formula & method & remark & standard deviation over sites at the top of the valence band of the transition level (+2/0) [eV] & standard deviation over sites at the top of the valence band of the transition level above valence band (+2/0) [eV] \\
\hline
peroxide O-O bond arising from self-trapping of holes (net charge +2) in low-density InGaZnO$_4$ glass (ρ = 5.24 g·cm⁻³) & HISS & a learned potential made the glass; not checked against measurements, and a related check on crystals missed & 0.22 & 0.18 \\